Sc3Au2Al3Zn (Cm)
functional: r2SCAN+SOC
remark: doubtful: the cell and its end members may not have kept one structure
energy of mixing from Sc3Au2Zn4 and Sc3Au2Al4 in the C2/m structure: -15.45 meV/atom